| Crystal | Symmetry | System | Functional | Atomic volume [Å³/atom] |
|---|---|---|---|---|
| Ac2O5NI | P4bm, #100 | - | r2SCAN+rVV10 | 18.1 |
| FeOHCl2 | P1 | - | r2SCAN+rVV10 | 16.6 |
| Al3BN4 | I-42m, #121 | - | r2SCAN meta-GGA | 9.2 |
| AgCs2H | R-3m, #166 | - | r2SCAN+rVV10 | 39.8 |
| TiNaCl4 | P2_1/c, #14 | - | r2SCAN+U | 23.9 |
| ZrScAsTe | P6_3mc, #186 | - | r2SCAN meta-GGA | 22.6 |
| AlTi6Mg | P-6m2, #187 | - | DFT (PBE) | 17.3 |
| V7O15 | P1, #1 | - | r2SCAN meta-GGA | 14.2 |
| U4ZrSiSb3 | P-6c2 | - | DFT (PBE) | 23.9 |
| RhCa6 | R-3, #148 | - | r2SCAN+rVV10 | 37.5 |
| BaPbF4 | I41/amd | - | r2SCAN meta-GGA | 18.5 |
| Mo2BrF5 | Cm, #8 | - | r2SCAN+rVV10 | 16.9 |
| Li2Co2P3O11 | P1, #1 | - | r2SCAN+U | 11.7 |
| Ag2Cs2BrCl5 | I4mm, #107 | spin-restricted | HSEsol | 27.2 |
| FeTa2B7 | R-3m, #166 | - | r2SCAN meta-GGA | 8.5 |
| Pd2CuBr2Cl4 | P-1, #2 | - | r2SCAN+rVV10 | 24.3 |